{"formula": "hydroxylated rutile SnO2 (110) slab with 4.7 terminal OH/nm² and 4.7 bridging OH/nm²", "case": "Mo(CO)6 adsorbed, A = 1.29 nm² per cell", "xc": "r2SCAN+rVV10", "remark": "sensitive to the slab's thickness", "shortest distance from the molecule's O to the surface's H [Å]": 2.28, "net Bader charge of the adsorbed molecule [e]": -0.01}
{"formula": "amorphous SiO2 with a methylated surface, used as a model of SiOCH, having 2.8 Si-CH3 and 1.4 OH per square nanometer", "case": "tricarbonyl(trimethylenemethane)ruthenium adsorbed on a full inhibitor layer of (tert-butyl)(dimethylamino)dimethylsilane (bound by SiMe2(tBu)(NMe2) + H* → SiC6H15* + C2H7N; 0.7 per nm²), A = 1.45 nm² per cell", "xc": "r2SCAN+rVV10", "remark": "one patch of a glass that a learned potential made; the slab may have a lower form", "shortest distance from the molecule's O to the surface's H [Å]": 2.60, "height of the precursor's Ru above the undisturbed layer's top heavy atom [Å]": -0.8, "net Bader charge of the adsorbed molecule [e]": 0.00}
{"formula": "amorphous Si3N4 with 4.3 F and 4.3 NH per nm²", "case": "tricarbonyl(2,3-dimethylbutadiene)ruthenium adsorbed, 1.16 nm² cell", "xc": "r2SCAN+rVV10", "remark": "one patch of a glass that a learned potential made; the slab has a lower form", "shortest distance from the molecule's O to the surface's H [Å]": 2.23, "net Bader charge of the adsorbed molecule [e]": 0.02}